Calculations on YLiO2 (R-3m) with MACE-MPA-0 (machine-learned potential) yield an elastic constant C44 of 1.80 GPa and a Poisson's ratio (Hill average) of 0.388.
With PET-OMat-S (machine-learned potential), we obtain for ZrNb2Pt (P42/mmc) an elastic constant C44 of 49.39 GPa, a Poisson's ratio (Hill average) of 0.323, a longitudinal speed of sound in a polycrystal of 4.946 km/s, a transverse speed of sound in a polycrystal of 2.530 km/s and an elastic Debye temperature of 319.6 K.
With SevenNet-l3i5 (machine-learned potential), we obtain for YInSe2 (R3m) an elastic constant C44 of 7.42 GPa, a Poisson's ratio (Hill average) of 0.339, a longitudinal speed of sound in a polycrystal of 2.985 km/s, a transverse speed of sound in a polycrystal of 1.473 km/s and an elastic Debye temperature of 158.8 K.
Calculations on Al1 In6 N7 (I-4m2, No. 119) with PET-MAD-S 1.6 (machine-learned potential) yield an elastic constant C44 of 89.70 GPa, a Poisson's ratio (Hill average) of 0.316, a Vickers hardness (empirical estimate) of 9.307 GPa, a longitudinal speed of sound in a polycrystal of 5.913 km/s, a transverse speed of sound in a polycrystal of 3.067 km/s and an elastic Debye temperature of 416.9 K.
Calculations on Ag3Co (I4/mmm) with PET-OMat-S (machine-learned potential) (remark: not the ground state) yield an elastic constant C44 of 40.66 GPa, a Poisson's ratio (Hill average) of 0.375, a longitudinal speed of sound in a polycrystal of 3.661 km/s, a transverse speed of sound in a polycrystal of 1.635 km/s and an elastic Debye temperature of 216.5 K.
With LDA, we obtain for Al1 Au1 Li1 Y1 (F-43m, No. 216) an elastic constant C44 of 59.31 GPa, a Poisson's ratio (Hill average) of 0.284, a longitudinal speed of sound in a polycrystal of 4.603 km/s, a transverse speed of sound in a polycrystal of 2.526 km/s and an elastic Debye temperature of 322.5 K.
Calculations on Al5 As4 Bi3 In2 (R3m, No. 160) with PBEsol yield an elastic constant C44 of 19.28 GPa, a Poisson's ratio (Hill average) of 0.309, a longitudinal speed of sound in a polycrystal of 3.878 km/s, a transverse speed of sound in a polycrystal of 2.038 km/s and an elastic Debye temperature of 223.5 K.
With SevenNet-l3i5+D3(BJ) (machine-learned potential), we obtain for As4 Hg1 In4 Se1 (R3m, No. 160) an elastic constant C44 of 16.28 GPa, a Poisson's ratio (Hill average) of 0.343, a longitudinal speed of sound in a polycrystal of 3.579 km/s, a transverse speed of sound in a polycrystal of 1.750 km/s and an elastic Debye temperature of 191.0 K.
Calculations on TiMo2SiC4 (P3m1) with SevenNet-l3i5 (machine-learned potential) (remark: doubtful: it relaxed to a cell whose proportions differ from the given one's by over 8%) yield an elastic constant C44 of 47.32 GPa, a Poisson's ratio (Hill average) of 0.407, a longitudinal speed of sound in a polycrystal of 7.216 km/s, a transverse speed of sound in a polycrystal of 2.860 km/s and an elastic Debye temperature of 418.6 K.
With PBEsol, we obtain for TiNi3Li2 (P4/mmm) an elastic constant C44 of 53.91 GPa and a Poisson's ratio (Hill average) of 0.309.
Calculations on Fe2 Ge1 Si1 Y1 (I4mm, No. 107) with PET-OMat-S (machine-learned potential) yield an elastic constant C44 of 79.73 GPa, a Poisson's ratio (Hill average) of 0.276, a longitudinal speed of sound in a polycrystal of 5.718 km/s, a transverse speed of sound in a polycrystal of 3.181 km/s and an elastic Debye temperature of 423.3 K.
With PET-OMAD-S (machine-learned potential), we obtain for Bi2 Se6 Sn3 (P-31m, No. 162) an elastic constant C44 of 26.56 GPa, a highest zone-centre vibration of the computed cell of 156.6 cm⁻¹, a Poisson's ratio (Hill average) of 0.297, a longitudinal speed of sound in a polycrystal of 3.149 km/s, a transverse speed of sound in a polycrystal of 1.691 km/s and an elastic Debye temperature of 184.1 K.
With HSE06, we obtain for Fe4 Nb1 Sc1 (F-43m, No. 216) an elastic constant C44 of 82.38 GPa, a largest spin moment on one atom of 2.974 μB, a Poisson's ratio (Hill average) of 0.247, a longitudinal speed of sound in a polycrystal of 5.949 km/s, a transverse speed of sound in a polycrystal of 3.448 km/s and an elastic Debye temperature of 463.0 K.
Calculations on Ga1 Pd1 Sc1 (P-6m2, No. 187) with PET-OMat-S (machine-learned potential) yield an elastic constant C44 of 30.55 GPa, a Poisson's ratio (Hill average) of 0.339, a longitudinal speed of sound in a polycrystal of 4.522 km/s, a transverse speed of sound in a polycrystal of 2.233 km/s and an elastic Debye temperature of 286.4 K.
With MACE-MPA-0 (machine-learned potential), we obtain for Cs1 K1 O4 Os1 (I-4, No. 82) an elastic constant C44 of 1.28 GPa, a Poisson's ratio (Hill average) of 0.415, a longitudinal speed of sound in a polycrystal of 2.454 km/s, a transverse speed of sound in a polycrystal of 0.938 km/s and an elastic Debye temperature of 105.8 K.
Calculations on Cu2 Zn3 (P-3m1, No. 164) with PET-OMAD-S (machine-learned potential) yield an elastic constant C44 of 31.24 GPa, a Poisson's ratio (Hill average) of 0.354, a longitudinal speed of sound in a polycrystal of 4.344 km/s, a transverse speed of sound in a polycrystal of 2.065 km/s and an elastic Debye temperature of 286.9 K.
Calculations on Al3 La1 N6 Sc2 (P3m1, No. 156) with PET-OMAD-S (machine-learned potential) yield an elastic constant C44 of 100.7 GPa, a Poisson's ratio (Hill average) of 0.262, a longitudinal speed of sound in a polycrystal of 8.207 km/s, a transverse speed of sound in a polycrystal of 4.661 km/s and an elastic Debye temperature of 703.0 K.
Calculations on VTi3C2N2 (P4/mmm) with GFN1-xTB (tight binding) yield an elastic constant C44 of 117.3 GPa, a Poisson's ratio (Hill average) of 0.290, a longitudinal speed of sound in a polycrystal of 8.502 km/s, a transverse speed of sound in a polycrystal of 4.622 km/s and an elastic Debye temperature of 741.2 K.
With PET-OMat-S (machine-learned potential), we obtain for Ag4 Ga2 La1 (I4/mmm, No. 139) an elastic constant C44 of 8.37 GPa, a Poisson's ratio (Hill average) of 0.406, a longitudinal speed of sound in a polycrystal of 3.123 km/s, a transverse speed of sound in a polycrystal of 1.240 km/s and an elastic Debye temperature of 153.9 K.
Calculations on C2 Ge1 Sb1 Ti4 (P-6m2, No. 187) with PET-OMAD-S (machine-learned potential) yield an elastic constant C44 of 109.7 GPa, a Poisson's ratio (Hill average) of 0.244, a longitudinal speed of sound in a polycrystal of 6.607 km/s, a transverse speed of sound in a polycrystal of 3.844 km/s and an elastic Debye temperature of 530.0 K.
Calculations on YScSn (P4/nmm) with MACE-MPA-0 (machine-learned potential) yield an elastic constant C44 of 34.13 GPa, a Poisson's ratio (Hill average) of 0.242, a longitudinal speed of sound in a polycrystal of 4.545 km/s, a transverse speed of sound in a polycrystal of 2.651 km/s and an elastic Debye temperature of 292.4 K.
With PET-OMat-S (machine-learned potential), we obtain for Au1 Pd1 Zr4 (P4/mmm, No. 123) an elastic constant C44 of 61.72 GPa, a Poisson's ratio (Hill average) of 0.346, a longitudinal speed of sound in a polycrystal of 4.323 km/s, a transverse speed of sound in a polycrystal of 2.100 km/s and an elastic Debye temperature of 255.6 K.
Calculations on C3 Nb1 Ta4 V1 (P3m1, No. 156) with PBEsol yield an elastic constant C44 of 107.7 GPa, a Poisson's ratio (Hill average) of 0.279, a longitudinal speed of sound in a polycrystal of 5.851 km/s, a transverse speed of sound in a polycrystal of 3.241 km/s and an elastic Debye temperature of 455.0 K.
With PET-OMAD-S (machine-learned potential), we obtain for As1 Mo1 (P-6m2, No. 187) an elastic constant C44 of 135.8 GPa, a Poisson's ratio (Hill average) of 0.287, a longitudinal speed of sound in a polycrystal of 5.854 km/s, a transverse speed of sound in a polycrystal of 3.199 km/s and an elastic Debye temperature of 423.8 K.
With SevenNet-0 (machine-learned potential), we obtain for Ti2 V2 W3 (R-3m, No. 166) an elastic constant C44 of 39.45 GPa, a Poisson's ratio (Hill average) of 0.413, a longitudinal speed of sound in a polycrystal of 4.766 km/s, a transverse speed of sound in a polycrystal of 1.833 km/s and an elastic Debye temperature of 248.6 K.
With PET-OMAD-S (machine-learned potential), we obtain for Ag1 La1 Mg5 (P4/mmm, No. 123) an elastic constant C44 of 23.18 GPa, a highest zone-centre vibration of the computed cell of 226.0 cm⁻¹, a Poisson's ratio (Hill average) of 0.278, a longitudinal speed of sound in a polycrystal of 4.322 km/s, a transverse speed of sound in a polycrystal of 2.397 km/s and an elastic Debye temperature of 272.2 K.
With MACE-MPA-0 (machine-learned potential), we obtain for Hg3 Mg3 Se5 Te1 (P3m1, No. 156) an elastic constant C44 of 13.37 GPa, a Poisson's ratio (Hill average) of 0.337, a longitudinal speed of sound in a polycrystal of 3.252 km/s, a transverse speed of sound in a polycrystal of 1.613 km/s and an elastic Debye temperature of 173.0 K.
With MACE-MPA-0+D3(BJ) (machine-learned potential), we obtain for Ga5 In1 Sb6 (P3m1, No. 156) an elastic constant C44 of 19.97 GPa, a Poisson's ratio (Hill average) of 0.305, a Vickers hardness (empirical estimate) of 3.523 GPa, a longitudinal speed of sound in a polycrystal of 3.862 km/s, a transverse speed of sound in a polycrystal of 2.047 km/s and an elastic Debye temperature of 220.0 K.
Calculations on Cu2 Ge1 La1 Si1 (I4mm, No. 107) with PET-OMat-S (machine-learned potential) yield an elastic constant C44 of 69.02 GPa, a Poisson's ratio (Hill average) of 0.246, a longitudinal speed of sound in a polycrystal of 5.119 km/s, a transverse speed of sound in a polycrystal of 2.971 km/s and an elastic Debye temperature of 376.7 K.
Calculations on Cd1 Hg1 O4 Zn2 (R3m, No. 160) with SevenNet-0 (machine-learned potential) yield an elastic constant C44 of 8.90 GPa, a Poisson's ratio (Hill average) of 0.424, a longitudinal speed of sound in a polycrystal of 4.148 km/s, a transverse speed of sound in a polycrystal of 1.510 km/s and an elastic Debye temperature of 207.7 K.
In the lab, O2 Zr1 (P42/nmc) shows a Poisson's ratio of 0.31 (298 K, partially stabilised with 3 mol% Y2O3). In the lab, O2 Zr1 (phase not stated) shows a longitudinal speed of sound of 7020 m/s, or 7.02 km/s (ceramic, sample density 5.70 g/cm3) and a transverse speed of sound of 3660 m/s (ceramic, sample density 5.70 g/cm3). Calculations on O2 Zr1 (P4_2/nmc, No. 137) with r2SCAN yield an elastic constant C44 of 29.74 GPa, a highest zone-centre vibration of the computed cell of 702.5 cm⁻¹, a Poisson's ratio (Hill average) of 0.329, a longitudinal speed of sound in a polycrystal of 6.918 km/s, a transverse speed of sound in a polycrystal of 3.491 km/s and an elastic Debye temperature of 519.1 K.
Calculations on Cu1 Pt1 Sr1 Zn1 (R3m, No. 160) with PET-OMAD-S (machine-learned potential) yield an elastic constant C44 of 13.66 GPa, a Poisson's ratio (Hill average) of 0.315, a longitudinal speed of sound in a polycrystal of 3.478 km/s, a transverse speed of sound in a polycrystal of 1.808 km/s and an elastic Debye temperature of 218.4 K.